ZrO₂ in the monoclinic P21/c phase with cation-site fractions of 6.25% Y and 6.25% Gd and a compensating O-site vacancy fraction of 3.12% (stress-free, one quasi-random Zr28Y2Gd2O62 cell) was studied in LDA (remark: not checked against measurements), where its mean optical dielectric constant equals 5.12.
Zr₅NiSb₃ (P6₃/mcm) (r2SCAN structure) was studied in PBEsol + Boltzmann transport with a constant relaxation time (remark: the same calculation in r2SCAN missed its lab check on Hall coefficients for a constant mean free path; the mean Hall coefficient's sign depends on the scattering that is assumed; so anisotropic that a polycrystal's value can lie far from the mean), where its ordinary RH (B ∥ a, B → 0, 295 K) equals 0.080 ×10⁻¹⁰ m³/C, its low-field ordinary RH (295 K, H ∥ c) equals -5.15 ×10⁻¹⁰ m³/C and its directionally averaged low-field Hall coefficient R0 at T = 295 K equals -1.66 ×10⁻¹⁰ m³/C.
LaNi₂Si (R3̄m) was studied in r2SCAN with spin–orbit coupling (remark: not checked against measurements), where its electron-phonon coupling constant λ equals 0.361, its transport e-ph coupling strength in the a direction, λtr,a equals 0.345, its c-axis transport electron–phonon coupling constant equals 0.428 and its Allen-Dynes logarithmic average phonon frequency equals 14.4 meV.
Within r2SCAN+rVV10, a freestanding (112̄0)-oriented film of wurtzite GaN (P63mc, 10 cation layers thick) (with 1 H2O taken up on each face per 29 Å² cell) (remark: not checked against measurements) is found to have a surface excess stress parallel to the cell edge of length 5.19 Å (positive values indicate tension) of -0.30 N/m, a surface stress in the in-plane direction orthogonal to the 5.19 Å edge of the surface cell (positive values tensile) of -0.27 N/m and a shear surface stress abs(f12) (axis 1 along the 5.19 Å lattice vector) of 0.00 N/m.
Within r2SCAN ΔSCF on r2SCAN+rVV10 geometries, a surface Al atom (bonded to 4 O and F, and to Cl of the adsorbate; 1.7 Å below the adsorbate-free surface's top heavy atom) beside intact adsorbed ZrCl4 on amorphous Al₂O₃ bearing 7.2 fluorine atoms per square nanometer (coverage 0.90 per nm²) (remark: its lab check passed, but had no case like this; one small patch, and a learned potential made the glass; the surface is metastable, as it has a lower form; a bond of the surface opens) is found to have an Al 2p3/2 binding energy shift relative to the substrate peak of 0.47 eV, an Al 2p3/2 initial-state shift vs. the substrate line of 0.55 eV and a final-state component of the Al 2p3/2 CLS (referenced to the substrate line) of -0.08 eV.
Within LAK on r2SCAN geometries, a Zn atom (bonded to 4 O; 2.79 Å from the defect) at interstitial H (charge -1; as a hydroxyl; nearest metals In at 2.6 Å, In at 2.6 Å, Zn at 2.7 Å, Zn at 2.8 Å and Zn at 3.0 Å) in amorphous In-Ga-Zn oxide (In:Ga:Zn = 2:1:2) (remark: such values missed their lab check; a learned potential made the glass; it may ionize in a larger cell; metals trap two of the electrons, and in HSE06 such forms are almost never as stable as charge +1; includes a lasting rearrangement of the glass) is found to have a ⁶⁷Zn NQCC (C_Q) of 42.3 MHz.
gaseous SrMe2 (name: dimethylstrontium) was studied in CCSD(T)//ωB97X-D3(BJ) (remark: not checked against measurements), where its vertical ionization potential equals 7.13 eV, its adiabatic ionization energy equals 6.64 eV, its vertical electron affinity equals 0.66 eV, its adiabatic electron affinity EA_ad equals 0.74 eV and its vertical detachment energy (VDE) of the anion equals 0.75 eV.
Within transition-state theory on optB88-vdW//r2SCAN+rVV10, (cyclopentadienyl)tris(dimethylamido)hafnium adsorbed on a full inhibitor layer of butyltrihydroxysilane (bound by Si(nBu)(OH)3 + OH* → SiC4H11O3* + H2O; 4.2 per nm²) on amorphous HfO2 with 6.7 OH per nm² (1.19 nm² cell, gas at 10 Pa) (remark: not checked against measurements; one patch of a glass that a learned potential made; the reference layer relaxed to a lower form; with estimated vibrations) is found to have a log10(equilibrium coverage) of the molecularly adsorbed species at 250 °C, as a fraction of sites and with reactions neglected of -5.5.